Calculated properties

Compound; Symmetry; System; Functional; Remark; Result
low-density amorphous InGaZnO₄ (5.24 g/cm³); -; O atom (bonded to 1 In and 2 Ga at 1.86 to 2.12 Å), melt-quench model no. 8, without defects; LAK on r2SCAN geometries; "such values missed their lab check; a learned potential made the glass"; quadrupole coupling C_Q of ¹⁷O 4.85 MHz
substitutional Co at the Ni site of the Σ5 (310)[001] symmetric tilt grain boundary in CsCl-type NiAl; -; most stable solute configuration, Γ = 1/0.78 atoms/nm²; DFT (r2SCAN); -; "shortest Co-Al distance from the solute 2.41 Å; shortest Co-Ni distance from the solute 2.78 Å; Hirshfeld magnetic moment of the Co solute 1.16 μB; Voronoi volume of the Co solute 11.7 Å³"
gaseous WF5(OEt); -; name: ethoxopentafluorotungsten; ωB97M-V without VV10//ωB97X-D3(BJ); not checked against measurements; mean static electronic polarizability 11.6 Å³
AlN, layered hexagonal, buckling suppressed by constraint, Sc dopant on 8.33% of cation sites; -; in-plane lattice fixed to that of wurtzite (0001) at +3% biaxial strain, one Al₄₄Sc₄N₄₈ special quasirandom structure; r2SCAN+rVV10; -; "mean Bader charge of Al 2.53 e; mean Bader charge of Sc 1.86 e; mean Bader charge of N -2.47 e"
an isolated pair of neutral Fe and Cd atoms; -; lowest electronic state found, relative to the separate atoms; scalar-relativistic ωB97M-V; not checked against measurements; "interaction energy (0.3 Å apart) 7983.9 eV; interaction energy (0.35 Å apart) 5370.3 eV; interaction energy (0.4 Å apart) 3740.5 eV; interaction energy (0.45 Å apart) 2694.3 eV; interaction energy (0.5 Å apart) 1982.3 eV; interaction energy (0.6 Å apart) 1052.7 eV"
pseudomorphic Cu film on Rh(110); -; -; r2SCAN+rVV10; -; biaxial misfit strain (positive if stretched) (against its own fcc (110)) 6.4 %
reaction MoCp(NH)* + H* → Mo(NH)* + CpH* on Mo/N-terminated β-Mo2N(001); -; -; harmonic transition-state theory on optB88-vdW//rev-vdW-DF2; "the same calculation in rev-vdW-DF2 missed its lab check on barriers; the program warned about an electronic state; the saddle is only one stage's, and another may be higher; the barrier may be too low, as DFT didn't follow the whole path; DFT didn't follow the whole path; the saddle is mainly another motion than the bond's breaking"; log10 of the backward rate constant in s⁻¹ (300 °C, per site at unit coverages) 3.1
gaseous GaMe(NMe2); -; name: (dimethylamido)(methyl)gallium; binary-encounter-Bethe (BEB) theory on Hartree-Fock orbitals with an ωB97M-V threshold; not checked against measurements; "electron-impact ionization rate coefficient (Maxwellian electrons, kT = 2 eV) 6.9e-16 m³/s; electron-impact ionization rate coefficient (Maxwellian electrons, kT = 3 eV) 4e-15 m³/s; electron-impact ionization rate coefficient (Maxwellian electrons, kT = 5 eV) 2.1e-14 m³/s; electron-impact ionization rate coefficient (Maxwellian electrons, kT = 10 eV) 1e-13 m³/s"
short-circuited VN(001)/PbTiO₃(001)/VN(001) heterostructure with PbTiO₃ in the tetragonal P4mm phase; -; 17 cation planes thick, ending in PbO, rock-salt VN strained to fit the film, abrupt single-domain model; HSE06 band edges on the r2SCAN+rVV10 line-up; "this method missed its lab check; the electrode is strained by up to 5.3%; carriers spilled into the film in r2SCAN+rVV10, so barriers and fields reflect a pinned band edge, not the interface"; "electron barrier (interface that the polarization points away from) 0.37 eV; electron barrier (interface that the polarization points toward) 0.44 eV; hole barrier (interface that the polarization points away from) 2.58 eV; hole barrier (interface that the polarization points toward) 2.51 eV"
gaseous 2-C4F8; -; name: (E)-octafluoro-2-butene; binary-encounter-Bethe (BEB) theory on Hartree-Fock orbitals with an ωB97M-V threshold; not checked against measurements; "total electron-impact ionization cross section at 100 eV 12.2 Å²; total electron-impact ionization cross section at 200 eV 11.7 Å²; total electron-impact ionization cross section at 500 eV 7.93 Å²; total electron-impact ionization cross section at 1000 eV 5.11 Å²"
polar Pca2₁ ZrO₂ containing Ga on 6.25% of cation sites together with compensating O-site vacancies on 1.56% of O sites; -; no applied stress, Zr₃₀Ga₂O₆₃ quasirandom supercell (one configuration), homogeneous reversal via polar-spacer layer interchange; DFT (r2SCAN); not checked against measurements; "switching barrier 26.9 meV per formula unit; energy of the reversed state relative to the start, with the dopants left in place 20.8 meV per formula unit; spontaneous polarization (half the charge switched along c) 40.9 μC/cm²"
Au; Fm3̄m; free-standing 0.48 nm diameter [110] nanowire, 3 atoms per period; PBEsol + non-self-consistent spin-orbit coupling on rescaled r2SCAN geometries; -; density of states at the Fermi level 0.584 states/(eV atom)
ordered inverse spinel Zn₂SnO₄; P4₁22; Au-on-Zn substitution, substitutional on Wyckoff letter c (multiplicity 4), oxygen coordination number 4, mean neighbour distance 1.99 Å; hybrid DFT (HSE06); -; "distance from the Au atom to its nearest neighbour, O (charge -1) 1.99 Å; displacement of the Au atom from the lattice site (charge -1) 0.74 Å"
the gas-phase dissociative electron attachment e⁻ + TaHCl4 → TaHCl3 + Cl⁻; -; -; B2GP-PLYP-D3(BJ)//ωB97X-D3(BJ); not checked against measurements; thermochemical threshold energy at 0 K 0.54 eV
near-interfacial V_O in an amorphous ZrO₂/Al₂O₃ bilayer, both layers amorphous; -; 1.8 Å into the amorphous ZrO2 from interface 1, total charge +1, reaction: H in the O vacancy → the vacancy + H on a nearby anion; DFT (r2SCAN); "one path at one site in one model; an end point may not be fully relaxed; the products have a lower arrangement; not checked against measurements"; "reverse barrier 0.22 eV; reaction energy (final less initial state) 2.91 eV"
α-quartz SiO₂; -; defect pair of a C-on-Si substitution and a C-on-Si substitution, charge +1, spin 1/2, about C1 symmetry, nucleus: Si with 4 O at 1.61 Å, 3.53 Å from the atom with the most spin; PBEsol on HSE06 geometries; the isotropic part lacks core polarization; "isotropic ²⁹Si hyperfine coupling a 1.97 MHz; axial ²⁹Si hyperfine coupling b (A∥ = a + 2b) -0.53 MHz"
α-Al2O3; R-3c; interstitial Fe, charge +2; DFT (PBEsol); -; "distance from Fe to O (the 6 nearest O) 1.95 Å; stretching force constant between Fe and O (the 6 nearest O) 10.6 eV/Å²; distance from Fe to Al (the 2 nearest Al) 2.22 Å; stretching force constant between Fe and Al (the 2 nearest Al) 9.9 eV/Å²"
fourth transition state in the aqueous cleavage of the Si-O bond of SiF3-OSiH3 (a cluster model of SiO2) by HCl; -; "3 further explicit waters, etchant at 1 mol/L, its parts already together, associative path; at this point: Si-O breaks and H transfer"; ωB97M-V/SMD//B3LYP-D4; -; "Si-O Wiberg bond order (bond to the leaving group) 0.07; intrinsic atomic orbital charge on the central Si 1.89 e; intrinsic atomic orbital charge on the leaving O -0.90 e"
O vacancy with added F near the amorphous Al₂O₃/amorphous SiO₂ interface; -; 0.6 Å deep in a-Al₂O₃, measured from interface 1; hybrid DFT (HSE06); "one site in one model; a lower structure may be missing; includes a wider rearrangement of the stack; an unsure charge correction; not checked against measurements"; binding energy (positive if bound) relative to a free F atom (Fermi level at the VBM of amorphous Al2O3) 4.23 eV
reaction [VO₂(H₂O)₄]⁺ + C₂H₅NO₂ ⇌ [VO(C₂H₅NO₂)(OH)₂(H₂O)₂]⁺ + H₂O in aqueous solution; -; ligand, in any protonation state: glycinate; ωB97M-V/SMD//B3LYP-D4 with 12 explicit outer waters; not checked against measurements, and ωB97M-V/SMD's mean absolute error on binding constants is 1.8 log units; "log10 of the equilibrium constant at 25 °C 0.8; standard Gibbs energy of reaction at 25 °C -4.8 kJ/mol"
one Mo atom adsorbed on Ta(110) containing 25 at.% Mo in the topmost layer; -; -; transition-state theory on RPBE with r2SCAN+rVV10's prefactor; "not checked against measurements; the added element's arrangement is assumed"; "rate per path of hopping in the easiest direction (25 °C) 2.6e-06 s⁻¹; rate per path of hopping in the easiest direction (100 °C) 0.011 s⁻¹; rate per path of hopping in the easiest direction (250 °C) 150 s⁻¹; rate per path of hopping in the easiest direction (400 °C) 30000 s⁻¹"
InAs (F-43m) with 6.25% of the In atoms replaced by Cd (1.1×10²¹ cm⁻³); -; periodically arranged neutral impurities, cell dimensions from r2SCAN+rVV10 for the undoped crystal, no spin-orbit interaction; HSE06 on r2SCAN geometries; not checked against measurements; "Fermi level below the valence band edge 0.281 eV; Fermi level below the conduction band edge 0.654 eV"
cleavage of hydrogen from surface-bound CH₃C(CH₃)NH, with CH₃C(CH₃)N and H both staying adsorbed, on TaSi₂(101̄2) terminated by silicon; -; -; harmonic transition-state theory on RPBE//rev-vdW-DF2; the surface itself rearranges; "log10 of the forward rate constant in s⁻¹ (200 °C) 3.4; log10 of the forward rate constant in s⁻¹ (300 °C) 5.2; log10 of the forward rate constant in s⁻¹ (400 °C) 6.5; log10 of the backward rate constant in s⁻¹ (300 °C, per site at unit coverages) -1.9; log10 of the reaction probability per collision from the gas (300 °C) -9.1"
the third transition state in the aqueous cleavage of the Si-Si bond of Si(SiH3)(OH)F-SiH3 (a cluster model of silicon) by F⁻; -; "3 further explicit waters, etchant at 1 mol/L, associative path; at this point: 2 H transfers"; ωB97M-V/SMD//B3LYP-D4; -; "intrinsic atomic orbital charge on the central Si 1.63 e; intrinsic atomic orbital charge on the leaving Si -0.02 e"